Calculated properties

PBEsol gives Mg randomly substituted for Al in RhAl (rhodium aluminide) (Pm-3m) (defect-to-lattice-site ratio 11.8:100, corresponding to 24% of the aluminum positions) a density of 8.01 g/cm³ and a volume change from the perfect crystal with as many sites (uncertain by 0.5 points or more) of 2.2 %.

r2SCAN molecular dynamics predicts that the recoil ejection of SiCl(NH2) from the surface of rearranged form of amorphous Si3N4 with NH2 and NH, then modified (added HCl: 3.4 per nm²) (kick along the outward normal to the group SiCl(NH2) as a whole, which has 2 Si-N bonds to the surface and whose Si lies 1.89 Å below the highest atom, 1.16 nm² cell at 0 K, one trajectory after a recoil of 17.62 eV) (remark: a learned potential made the glass) has a force pulling the SiCl(NH2) back (at 8.23 fs) of 7.40 eV/Å, a force pulling the SiCl(NH2) back (at 16.82 fs) of 8.10 eV/Å, a force pulling the SiCl(NH2) back (at 27.31 fs) of 7.19 eV/Å, a force pulling the SiCl(NH2) back (at 40.81 fs) of 3.58 eV/Å, a force pulling the SiCl(NH2) back (at 56.99 fs) of 1.00 eV/Å and a force pulling the SiCl(NH2) back (at 74.47 fs) of 0.28 eV/Å.

HSE06 on r2SCAN+rVV10 geometries gives zinc blende Al0.67Sc0.33N with C on 4.17% of the anion sites and O on 4.17% of the anion sites (zero external stress, random alloy modelled by one Al32Sc16C2N44O2 SQS) (remark: not checked against measurements) an energy relative to the wurtzite phase of 126.3 meV per formula unit.

G0W0@ωB97X-D3(BJ)//ωB97X-D3(BJ) gives gaseous SiF3O (name: trifluorosiloxy radical) (remark: not checked against measurements) a binding energy of occupied level 7 (counted from the highest, with levels of like energy grouped) of 17.6 eV, a binding energy of occupied level 8 (counted from the highest, with levels of like energy grouped) of 17.7 eV, a binding energy of occupied level 9 (counted from the highest, with levels of like energy grouped) of 18.4 eV, a binding energy of occupied level 10 (counted from the highest, with levels of like energy grouped) of 19.2 eV, a binding energy of occupied level 11 (counted from the highest, with levels of like energy grouped) of 21.0 eV and a binding energy of occupied level 12 (counted from the highest, with levels of like energy grouped) of 31.0 eV.

rev-vdW-DF2//r2SCAN+rVV10 predicts that the reaction O-Ta(NMe2)4* + H2O → O-Ta(NMe2)3(OH)* + HNMe2 (co-reactant's ligand exchange; following O-H* + Ta(NMe2)5 → O-Ta(NMe2)4* + HNMe2; the grafted Ta is bonded to two O of the surface) on hydroxylated monoclinic ZrO2(001), with 7.5 bridging OH per nm² (1.07 nm² cell) (remark: r2SCAN+rVV10 missed its lab check on barriers; a higher saddle may lie on the way; the barrier may be largely the molecule's release from another site; the saddle covers only a later part of the step) has an activation barrier (from the adsorbed state) of 0.78 eV and a transition-state energy (relative to the separated reactants) of 0.15 eV.

PBEsol predicts that the band of the Ge-H stretch of GeH bonded to Ge and two Si (one mode per cell) at the reacting site after the step PH3(g) → PH2* + H* (at two bonded surface atoms (bare Ge and bare Ge)) on Si(110) surface with all other sites capped by H (slab model with a cell area of 1.3 nm²) (remark: not checked against measurements; the product may have lower forms) has an infrared intensity (per cell, field normal to the surface) of 8.6 km/mol.

RPBE on rescaled r2SCAN geometries gives an unsupported (010) film with a thickness of 1.24 nm, made of TiSi2 (titanium disilicide) (Fddd) (18-atomic-layer slab, a shortest and c longest, Si termination on both sides, each cut 0.72 Å above the next Ti plane, ordered H overlayer adsorbed on the top side at a coverage of 4.9 atoms nm⁻², T = 300 K, I ∥ [100]) (remark: not checked against measurements) a ballistic conductance per width of 8.14 G₀/nm, a ballistic conductance per cross-sectional area of 0.505 ×10¹⁵ S/m², a ratio to the bulk's ballistic conductance per area of 0.764, a ratio to the bulk's conductivity (at the same constant relaxation time) of 0.498 and a ratio to the clean film's ballistic conductance (along the same crystal direction) of 0.882.

transition-state theory with Eckart tunneling on r2SCAN-D4//ωB97X-D3(BJ) gives the gas-phase protolysis InH(CH3)2 + H2 → InH2(CH3) + CH4 (remark: the same calculation in ωB97M-V missed its lab check on rates) a log10 of the rate constant in cm³ molecule⁻¹ s⁻¹ (100 °C, high-pressure limit) of -28.6, a log10 of the rate constant in cm³ molecule⁻¹ s⁻¹ (200 °C, high-pressure limit) of -25.3, a log10 of the rate constant in cm³ molecule⁻¹ s⁻¹ (300 °C, high-pressure limit) of -23.0 and a log10 of the rate constant in cm³ molecule⁻¹ s⁻¹ (400 °C, high-pressure limit) of -21.3.